At the ωB97M-V//r²SCAN+rVV10 level, the reaction In* + 3 F* + 3 Hdmae(g) → In vacancy + In(dmae)3(g) + 3 HF(g) (dmae = 2-dimethylaminoethoxide) at a top In atom (originally bonded to 6 F) on InF3(01-12) (1.17 nm² cell) (remark: r2SCAN+rVV10 missed its lab check on which materials etch) shows an overall reaction energy per atom removed of 3.95 eV. According to HSE06-D3//r²SCAN+rVV10, hexafluoroacetylacetone (enol) adsorbed on fluorinated bixbyite Y2O3(111), with 3.1 bridging F per nm² (coverage 0.52 per nm², reacted: split into C5HO2F6 (on Y) and H (on O), 1 O-H bond opened) (remark: not checked against measurements; other products may be lower) has a ΔE$_{ads}$, reactive, from the gas phase (exothermic < 0) of -2.98 eV. According to r2SCAN, Sc on Ga's site next to interstitial N in wurtzite GaN (P63mc) (charge -1, C1 symmetry, local vibrational mode: the 5th highest of 5, in a phonon gap) (remark: its lab check passed, but had no case like this; the structure may be metastable in r2SCAN) has a harmonic ¹⁴N → ¹⁵N isotope shift for the defect N atom of -3.7 cm^-1 and a Δω$_{harm}$ (¹⁴N → ¹⁵N, one N at 1.45 Å from the defect N) of -5.2 cm^-1. At the PBEsol ΔSCF on r²SCAN+rVV10 geometries level, a surface Si atom (bonded to 4 Si, and to S of the adsorbate; level with the adsorbate-free surface's top heavy atom) beside intact adsorbed EtSH on bare 2×2 adatom–rest-atom reconstructed (111) face of Si (coverage 0.65 per nm²) (remark: its lab check passed, but had no case like this; the real surface's full reconstruction is left out; at best metastable, as a reacted form is lower) shows a binding energy E$_{b}$ of the silicon 2p3/2 level with respect to the vacuum level of the surface without adsorbates (calibrated to one measured line) of 105.01 eV and a XPS chemical shift of Si 2p3/2 from the substrate component of 0.78 eV. According to r²SCAN on HSE06 geometries, Cr on Si's site in Si2N2O (Cmc21) (charge +1, spin 1/2, about C1 symmetry, nucleus: O with 1 Si at 1.65 Å and 1 Cr at 1.70 Å, 1.7 Å from the atom with the most spin) (remark: in a test radical the isotropic part was over 25% off the all-electron value) has a ¹⁷O Fermi contact term of 1.11 MHz and an anisotropic ¹⁷O hyperfine coupling constant b (A∥ = a + 2b) of -6.01 MHz. According to r²SCAN ΔSCF on r²SCAN+rVV10 geometries, a surface O atom (bonded to H and 3 La; 0.3 Å below the adsorbate-free surface's top heavy atom) beside the adsorbed product of the step O-H* + TaCl5 → O-TaCl4* + HCl on hexagonal La$_{2}$O$_{3}$(0001) hydroxylated to 10.0 OH groups/nm² (coverage 0.83 per nm²) (remark: its lab check passed, but had no case like this; one of several forms of this termination; the surface is metastable, as it has a lower form; the substrate's O line converged slowly; the product may have lower forms; a little less sure, as it converged slowly) has a XPS chemical shift of O 1s from the substrate component of 2.10 eV and a final-state relaxation term in BE(O 1s) − BE(substrate O 1s) of 1.28 eV. According to rev-vdW-DF2, the reaction Hf(cyclo[C(CH2)CHCHCHCH])(CH3O)(MeCp)(CH3)* → Hf(CH3O)(MeCp)(CH3)* + cyclo[C(CH2)CHCHCHCH]* on Si-terminated HfSi(210) (axes b < c < a) (remark: this method missed its lab check; an adsorbate's ring lies on the surface, and has nearly left its metal) has an activation energy from the adsorbed reactant of 0.45 eV. According to rev-vdW-DF2, the reaction Rh(acac)(cod)* → Rh(cod)* + acac* on Rh(111) precovered with 7.6 O per nm² (1.57 nm² cell, acac: acetylacetonate, cod: 1,5-cyclooctadiene) (remark: the layer has a lower arrangement that the search missed; the layer rearranges into a higher form than its reference, and a lower one may exist; the search may have missed a lower arrangement of the layer) has a Rh–O distance in the transition state, breaking bond of 2.29 angstrom, a TS imaginary mode frequency with a frozen slab (absolute value) of 52 cm^-1, a q$_{ads}$(TS), net Bader charge of 0.30 e and a change in forward activation energy on including zero-point energy of -0.04 eV. At the HISS level, interstitial oxygen close to the interface between Al$_{2}$O$_{3}$ and Al$_{0.25}$Ga$_{0.75}$N(0001) (0.5 Å into the Al0.25Ga0.75N from interface 1, the Ga face, (0001), of Al0.25Ga0.75N against Al2O3, bonded to 1 Al + 3 Ga at charge +2, bonded to 1 Al + 2 Ga at charge -2) (remark: one site in one model; a metastable level in HSE06; includes a wider rearrangement of the stack; the defect moves or rebonds away from this site; its depth differs with its charge; the same calculation in HSE06 missed its lab check) shows an ε(-1/-2) − E$_{VBM}$, Al$_{0.25}$Ga$_{0.75}$N of 3.67 eV. At the HSE06 ΔSCF on r²SCAN+rVV10 geometries level, a W atom (bonded to 6 C) of intact adsorbed W(CO)6 on bare (-111) surface of monoclinic HfO$_{2}$ (coverage 0.76 per nm²) (remark: its lab check passed, but had no case like this; its calibration, in a metal, may not carry over; less sure for a transition metal in a compound) shows a binding energy E$_{b}$ of the tungsten 4f7/2 level with respect to the vacuum level of the surface without adsorbates (calibrated to one measured line) of 36.39 eV. According to harmonic transition-state theory on RPBE//rev-vdW-DF2, F loss from MoF$_{6}$* to give MoF$_{5}$* and F* on the Si-terminated (110) facet of Mo$_{3}$Si already carrying 7.4 Cl adatoms per nm² (1.35 nm² cell) (remark: the layer rearranges into a higher form than its reference, and a lower one may exist; any barrier to entering the layer is left out; may be too fast, as any rise to the separated fragments isn't counted) has a log10 of the probability of reaction per impinging gas molecule at 300 °C, provided the layer does not block it of -7.6. According to PBEsol on r²SCAN geometries, an extra Zr atom in amorphous Hf41Si11N48 (relaxed from the largest voids, mean over sites) (remark: not checked against measurements; a learned potential made the glass) has a heat of solution relative to bulk Zr of -0.54 eV. At the LAK on r²SCAN geometries level, a Zn atom (bonded to 4 O; 3.98 Å from the defect) at an O vacancy (charge 0; the missing O was bonded to 4 In; nearest metals In at 2.0 Å, In at 2.1 Å, In at 2.2 Å, In at 2.6 Å and Ga at 3.5 Å) in amorphous mixed oxide of indium, gallium and zinc in the atomic proportions 3:1:2 (remark: such values missed their lab check; a learned potential made the glass; includes a lasting rearrangement of the glass) shows a ⁶⁷Zn quadrupolar coupling constant C_Q of -17.5 MHz. According to HSE06, the carbon-copper pair (C$_{\mathrm{O}}$–Cu$_{\mathrm{i}}$) in corundum (alumina) (charge +1, spin 1, about C1 symmetry, nucleus: Cu with 1 C at 1.89 Å, 5 O at 1.98 to 2.11 Å and 2 Al at 2.21 to 2.27 Å, part of the defect, 1.89 Å from the atom with the most spin) (remark: transition-metal guests' couplings missed their lab check; much of the isotropic part may be the PAW potential's error; the orbital term is left out, and may be large) has an A$_{iso}$(⁶³Cu) of 116 MHz. According to PBEsol, the rearranged defect that replaces one Al with N in Al$_{3}$Ni (#62) (remark: not checked against measurements) has a formation energy relative to that of interstitial N next to a vacancy of Al, vacancy on the 8d Al site of -0.63 eV. At the r²SCAN-D4//rev-vdW-DF2 level, solid Ce(C13H23)3 (C13H23 has SMILES C=C(C=C([CH2-])C(C)(C)C)C(C)(C)C) (molecular crystal, space group P-1, 2 formula units per primitive cell) (remark: the same calculation in rev-vdW-DF2 missed its lab check on differences between like compounds) shows a magnitude of the static lattice energy (vibrations neglected) of 146.5 kJ mol⁻¹, an enthalpy of sublimation at 298 K, estimated as the static sublimation energy minus 2RT of 141.5 kJ mol⁻¹ and a D4 dispersion contribution to the static sublimation energy of 112.9 kJ mol⁻¹. At the BEEF-vdW on rev-vdW-DF2 geometries level, an ordered monolayer of the sulfonic acid C18H38O3S (R-SO3H → RSO3* + ½ H2, R = octadecyl) on bare TiN(100) (3.74 molecules per nm², 1 per cell) (remark: this kind of calculation missed its lab check; such changes were mostly too negative) shows an overlayer-induced change in work function ΔW of 1.20 eV. According to HSE06, a manganese atom occupying a zirconium lattice site in monoclinic zirconia (charge -2, spin 5/2, about C1 symmetry, nucleus: Zr with 7 O at 1.97 to 2.33 Å, 3.85 Å from the atom with the most spin) has a spin-up minus spin-down electron count in the atom's Voronoi cell of 0.011 electrons, a net s-electron spin within the atom's projector augmented-wave sphere of 0.002 electrons and a d-orbital spin population in the atom's PAW sphere of 0.008 electrons. According to ωB97M-V//r²SCAN+rVV10, the reaction Ag(OCH3)* → Ag vacancy + Ag(OCH3)(g) at a top Ag atom (originally bonded to 4 Cl) on AgCl(100) (1.81 nm² cell) (remark: not checked against measurements; the whole slab distorted, so it may not be the real surface) has an energy required for desorption of the etch product of 3.22 eV. According to r2SCAN, the carbon-carbon pair (C$_{\mathrm{Si}}$–C$_{\mathrm{Si}}$) in 4H-silicon carbide (in its lowest form at each charge) (remark: the pair may not be bound; not checked against measurements) has a P$_{min}$ (q = 0), lowest principal value of the elastic dipole tensor P$_{ij}$ (P > 0 for expansion) of -28.2 eV, a second-largest principal component of the elastic dipole tensor for charge state 0 (positive if the defect expands the lattice) of -27.2 eV and a largest eigenvalue of the defect force-dipole tensor at charge 0 (positive when the defect expands the lattice) of -26.2 eV. At the HISS level, the tungsten-vacancy pair (W$_{\mathrm{In}}$–V$_{\mathrm{Zn}}$) in IGZO (#10) (with its cations ordered, on the In site with 6 O neighbours at a mean 2.19 Å, net spin 1 μB at charge +2 and 0 μB at charge +1) (remark: such values missed their lab check) shows a vertical PL energy, conduction band electron captured by the defect at q = +2 of 1.43 eV and a vertical hole photoionization energy of the defect in charge state +2 of 2.61 eV. At the r²SCAN+rVV10//rev-vdW-DF2 level, atomic Cl adsorbed on Ru/Si-terminated CsCl-type RuSi(110) precovered with 13.4 O per nm² (0.97 nm² cell) (remark: the same calculation in rev-vdW-DF2 missed its lab check on clean surfaces; the surface itself rearranges; the layer rearranges into a higher form than its reference, and a lower one may exist; an adsorbed state may be short-lived; the layer has a lower arrangement that the search missed; may include a further rebuilding of the surface) shows an E$_{ads}$ (negative if bound) of -3.34 eV and an adsorption energy penalty vs. the clean surface (positive = weaker binding) of -0.28 eV. According to r²SCAN+rVV10, tetragonal (P42/nmc) ZrO2 with Sn on 6.25% of the cation sites (clamped to the polar phase's (111) plane at +2% biaxial strain, in its own lowest orientation, one quasi-random Zr30Sn2O64 cell) (remark: the tetragonal cell is distorted, and is tetragonal only on average) has a crystal density of 6.047 g/cm3 and an effective polar optical phonon frequency of 198 cm^-1. According to r²SCAN+rVV10, the reaction Zn-O + H2 → Zn-H + H-O of one molecule with one Zn-O bond in ZnSnO$_{3}$ in the amorphous state (at one 1.99 Å bond picked as typical, with the attacked Zn bonded to 4 O, and the leaving O to 4 Zn at angles of 90°, 109° and 113° to the bond) (remark: barely checked against measurements; a learned potential made the glass; other bonds change too; probably about 0.2 eV too low, to judge by coupled cluster on molecules; the search is unsure in glasses with a metal; reducing the cations instead may be far more favourable; includes the molecule's move from another atom, where it may react more easily; a higher saddle may lie on the way) has an energy barrier relative to the most stable pre-reaction complex at the bond of 0.54 eV. According to harmonic transition-state theory on RPBE//rev-vdW-DF2, the reaction MeCpH* → (MeCp)* + H* on Hf/N-terminated HfN(100) (MeCpH: 1-methylcyclopentadiene) has a lg(k$_{fwd}$/s⁻¹) at 200 °C of 8.9, a lg(k$_{fwd}$/s⁻¹) at 300 °C of 9.8, a lg(k$_{fwd}$/s⁻¹) at 400 °C of 10.4, a common logarithm of the rate constant of the back reaction in s⁻¹ per site, at 300 °C and unit coverages of 1.7 and a log₁₀ of the surface reaction probability per collision from the gas phase at 300 °C of -5.0. According to HSE06, N_O defect near the interface between amorphous Al$_{2}$O$_{3}$ and the amorphous InGaZnO$_{4}$ beneath it (0.6 Å into the amorphous InGaZnO4 from interface 2, at a site bonded to 1 Al + 1 Ga + 1 In, Fermi level at the VBM of amorphous InGaZnO4, against N2 molecules and O2 molecules) (remark: one site in one model; includes a wider rearrangement of the stack; not converged with the cell's size; an unsure charge correction; its depth differs with its charge; not checked against measurements) has a formation energy of the defect with charge q = +5 of -4.25 eV and a formation energy of the defect with charge q = +4 of -2.30 eV. At the r²SCAN on HSE06 geometries level, the scandium-vacancy pair (Sc$_{\mathrm{Al}}$–V$_{\mathrm{Al}}$) in wurtzite aluminum nitride (charge -1, spin 1, about Cs symmetry, nucleus: Al with 4 N at 1.87 to 1.90 Å, 1.87 Å from the atom with the most spin, mean of 2 alike) (remark: the isotropic part lacks core polarization) shows an a$_{iso}$(²⁷Al) of -14.2 MHz and an axial part b of the aluminum-27 hyperfine interaction (A∥ = A$_{iso}$ + 2b) of 0.46 MHz. According to HSE06, the aluminum-lithium pair (Al$_{\mathrm{Ga}}$–Li$_{\mathrm{Ga}}$) in monoclinic gallium oxide (charge -1, spin 1/2, on the Ga site with 4 O at a mean 1.84 Å and the Ga site with 6 O at a mean 2.00 Å, about C1 symmetry, nucleus: Li with 4 O at 1.83 to 2.05 Å, part of the defect, 2.05 Å from the atom with the most spin) has an A(⁷Li) principal value (smallest in magnitude) of 3.23 MHz, an A(⁷Li) principal value (middle in magnitude) of -5.32 MHz and a ⁷Li principal hyperfine coupling constant of largest magnitude of -5.52 MHz. At the r2SCAN level, an extra Nb atom in amorphous Cu50Zr50 (relaxed from the largest voids, mean over sites) (remark: not checked against measurements; a learned potential made the glass; other atoms move most in some hops) shows a saddle-point solution energy of the lowest-barrier hop vs. bulk Nb of 1.81 eV. At the HSE06 level, the sulfur-fluorine pair (S$_{\mathrm{O}}$–F$_{\mathrm{i}}$) in low quartz (silica) (charge 0, spin 1/2, about C1 symmetry, nucleus: O with 2 Si at 1.61 to 1.62 Å, 2.89 Å from the atom with the most spin) shows a ¹⁷O Fermi contact term of -9.68 MHz, an anisotropic ¹⁷O hyperfine coupling constant b (A∥ = a + 2b) of -5.38 MHz, a ¹⁷O NQCC of -4.99 MHz, a nuclear quadrupole coupling asymmetry η of 0.18, a spin-up minus spin-down electron count in the atom's Voronoi cell of 0.033 electrons and a net s-electron spin within the atom's projector augmented-wave sphere of 0.001 electrons. According to RPBE, diffusion of the interstitial C along the coincidence interface of C54 TiSi2(001) with Ti-terminated TiN(111) (matched at 7:19 surface cells, rotated by 4.2°, TiN strained by -3.1% and -3.6%, with a the shortest axis and c the longest) (remark: the same calculation in r2SCAN missed its lab check; an idealized interface; the host has moments that may be an artifact; not relaxed in its magnetic state; the interface was relaxed in a higher electronic state) has a segregation energy referenced to the identical defect in bulk TiSi$_{2}$ (negative values favor segregation) of -2.33 eV. At the optB88-vdW//rev-vdW-DF2 level, H transfer from adsorbed CH$_{2}$NH$_{2}$ to the Ni/Si-terminated NiSi(010) surface (unit cell with b < a < c) to give CHNH$_{2}$* and H* (remark: the same calculation in rev-vdW-DF2 missed its lab check) shows an activation energy from the adsorbed reactant of 1.41 eV.